Calculated properties

* Ba8Ag2Ga (C2/m): r²SCAN magnetisation μ0M 0.005 T, spin polarization at EF -3 %
* La2Ir2Si2C (C2/m): r²SCAN volume-normalised absorption cross-section of a small spherical particle in water over 400–700 nm 14 μm²/μm³, volume-normalised absorption cross-section of a small spherical particle in water over 700–1350 nm 4.8 μm²/μm³
* Zr3Ni2Rh2As4 (Pm): r²SCAN plasma frequency 1.96 eV, root-mean-square Fermi velocity 1.73 ×10⁵ m/s, bulk resistivity × electron mean free path 25.0 ×10⁻¹⁶ Ω m², minimum plasma frequency 1.40 eV, max. plasma freq. 2.37 eV, ρ × λ (best axis) 18.4 ×10⁻¹⁶ Ω m²
* La3CoGaS7 (P6_3): r²SCAN bulk modulus B0 58 GPa
* CoNi4 (R-3m): r²SCAN atomic volume 11 Å3/atom
* CsSrDyCl6 (P312): r2SCAN+rVV10 (remark: 4f levels left out) formation energy relative to the convex hull 64 meV/atom, density 3.01 g/cm^3
* C7H18N2O6 (P2_1): r2SCAN+rVV10 average atomic basin volume of carbon from Bader analysis 7.4 Å3, average atomic basin volume of hydrogen from Bader analysis 4.5 Å3, average atomic basin volume of oxygen from Bader analysis 18.2 Å3, average atomic basin volume of nitrogen from Bader analysis 9.5 Å3
* Mo2Co6P3 (Pmmn): r²SCAN electric field gradient Vzz at Mo -7.73 ×10²¹ V/m², ηQ(Mo) 0.16, Mo quadrupolar coupling constant CQ (absolute value) 4.11 MHz, highest-frequency Mo NQR line 1.23 MHz
* SrCaPd2Al4 (Amm2): r²SCAN C44 30.5 GPa, C55 29.4 GPa, C66 62.0 GPa
* BiScSe (P4/nmm): r2SCAN+rVV10 G 35.1 GPa, Young's modulus E 87.0 GPa, Poisson's ratio 0.24, density 7.31 g/cm^3, bulk modulus (K) 54.6 GPa, AU 0.80
* Zr2TiNi3PdAs4 (Pm): r²SCAN Bader partial charge averaged over Zr sites 1.60 e, Bader partial charge averaged over Ti sites 1.47 e, Bader partial charge averaged over Ni sites -0.20 e, Bader partial charge averaged over Pd sites -0.38 e, Bader partial charge averaged over As sites -0.93 e
* CaInSb (Cmcm), Mössbauer hyperfine parameters of 121Sb: r2SCAN+rVV10 δIS (Sb, rel. to InSb) 1.01 mm/s, Sb Mössbauer quadrupole coupling constant e²qQ 7.06 mm/s, electric field gradient Vzz at Sb -16.1 ×10²¹ V/m², ηQ(Sb) 0.13
* AgTa3S6 (P6_3/mcm): r²SCAN total DOS at the Fermi energy calculated with SOC 0.45 per eV per atom
* Ta6IrSb (Pm-3), Mössbauer hyperfine parameters of 193Ir: r²SCAN δ(Ir) relative to metallic Ir 1.04 mm/s, ΔEQ(Ir) 0.00 mm/s
* Cu6CrO8 (Fm-3m): r2SCAN+U atomic volume 12 Å3/atom
* KSr2ScCl8 (P2/m): r2SCAN+rVV10 formation energy relative to the convex hull 73 meV/atom, atomization energy per atom 4.25 eV atom⁻¹, density 2.51 g/cm^3
* Ba3Cu2Ge4 (C2/m): r²SCAN Ba 5d partial density of states at the Fermi level per eV per Ba atom 0.69, Cu 3d partial density of states at the Fermi level per eV per Cu atom 0.20, Ge 4s partial density of states at the Fermi level per eV per Ge atom 0.020, Ge 4p partial density of states at the Fermi level per eV per Ge atom 0.72
* L21 Co2VAl: r²SCAN Bader partial charge averaged over Co sites -1.45 e, Bader partial charge averaged over V sites 1.03 e, Bader partial charge averaged over Al sites 1.87 e
* Ba2MnNbO6 (I4/mmm): r2SCAN+U Ba 5p orbital occupancy per atom 5.9, barium 5p band centre (filled states only, valence band top at zero) -11.12 eV, Mn 3d orbital occupancy per atom 4.9, manganese 3d band centre (filled states only, valence band top at zero) -3.87 eV, Nb 4d orbital occupancy per atom 2.6, niobium 4d band centre (filled states only, valence band top at zero) -4.27 eV
* K2CoS2 (Ibam): r2SCAN+rVV10 K 3p orbital occupancy per atom 6.0, potassium 3p band centre (filled states only, valence band top at zero) -14.13 eV, Co 3d orbital occupancy per atom 7.4, cobalt 3d band centre (filled states only, valence band top at zero) -2.28 eV, S 3p orbital occupancy per atom 5.2, sulfur 3p band centre (filled states only, valence band top at zero) -2.57 eV
* Cu2AsSe2S (Cmc2_1): r²SCAN plasma frequency 2.35 eV, root-mean-square Fermi velocity 2.86 ×10⁵ m/s, bulk resistivity × electron mean free path 26.8 ×10⁻¹⁶ Ω m², minimum plasma frequency 1.74 eV, max. plasma freq. 2.98 eV, ρ × λ (best axis) 17.5 ×10⁻¹⁶ Ω m²
* PuMoB4 (Pbam): r²SCAN Pu 6d orbital occupancy per atom 2.4, occupied Pu 6d band center relative to the Fermi level -4.29 eV, Pu 5f orbital occupancy per atom 5.2, occupied Pu 5f band center relative to the Fermi level -1.25 eV, Mo 4d orbital occupancy per atom 4.9, occupied Mo 4d band center relative to the Fermi level -3.19 eV
* ZnPbP14 (Pnma): HSE calculated band gap with SOC 1.92 eV
* CaCrAs2O7 (P21/c): r2SCAN+U electric field gradient Vzz at Ca 3.85 ×10²¹ V/m², ηQ(Ca) 0.70, Ca quadrupolar coupling constant CQ (absolute value) 3.80 MHz, highest-frequency Ca NQR line 0.771 MHz, electric field gradient Vzz at Cr -2.52 ×10²¹ V/m², ηQ(Cr) 0.89
* γ-antimony trioxide: r²SCAN a-axis hole mass mh,a 1.6 m₀, hole effective mass along c 1.8 m₀, b-axis hole mass mh,b 8.3 m₀
* SrCoPH (P4/nmm): r²SCAN ε″ (interband, 0.5 eV) 6.7, ε″ (interband, 0.75 eV) 2.7, ε″ (interband, 1 eV) 3.7, ε″ (interband, 1.25 eV) 9.5, ε″ (interband, 1.5 eV) 9.2, ε″ (interband, 2 eV) 8.1
* SrAgF4 (C2/m): r²SCAN minimum Ag–F interatomic distance 2.10 Å, minimum Sr–F interatomic distance 2.48 Å
* Cs2ThBr8 (C2/m): r2SCAN+rVV10 electric field gradient Vzz at Cs -6.00 ×10²¹ V/m², ηQ(Cs) 0.64, Cs quadrupolar coupling constant CQ (absolute value) 0.498 MHz, highest-frequency Cs NQR line 0.102 MHz, electric field gradient Vzz at Th -14.8 ×10²¹ V/m², ηQ(Th) 0.09
* PrV2Al20 (Fd-3m): r²SCAN atomic volume 16 Å3/atom
* SrAuO2 (C2/m): r²SCAN E_f -1.7 eV atom⁻¹
* LiAlOS (Pmc2_1): HSE calculated minimum direct energy gap 5.79 eV, calculated band gap with SOC 5.14 eV
* Mg2RhSi (P6_3/mmc): r²SCAN (remark: metallic, and in good metals electrons carry most of the heat) Pugh's ductility index (B/G) 1.50, longitudinal wave speed cL 6.51 km/s, transverse sound velocity 3.86 km/s, average sound velocity 4.28 km/s, T_Debye 499 K, minimal lattice thermal conductivity (k_min) 1.2 W m-1 K-1